{"formula": "Au3Zn", "sg": "R-3m, No. 166", "case": "platinum on the gold site (next to 9 Au and 3 Zn), x_Pt = 8.33%", "xc": "PBEsol", "remark": "doubtful", "density of states within about 0.4 eV of the Fermi level [states/eV per atom]": 0.346}
{"formula": "RhPt2Ni5", "sg": "I4/mmm, No. 139", "xc": "r2SCAN", "volume [Å³ per atom]": 12.4}
{"formula": "Sr5Ga2 (001)", "sg": "C2/c, No. 15", "case": "film 12.1 angstroms in thickness", "xc": "PBEsol", "work function [eV]": 2.84}
{"formula": "InAl3P2Sb2 (11-20)", "sg": "R3m, No. 160", "case": "film 10.5 angstroms in thickness", "xc": "N12-SX", "calculated band gap [eV]": 1.21}